First-principles data

According to r2SCAN+rVV10, an isolated H2 molecule on a perfect, unsupported 1H-MoS2 monolayer (in a dissociated chemisorbed configuration) (remark: one such state, which may not be the lowest) has a Bader charge of the molecule's atoms together of -0.01 e, a min. r(H_mol···S_sheet) of 1.37 Å, a maximum atomic displacement in the sheet of 0.36 Å and a net spin magnetisation of 0.00 μ_B.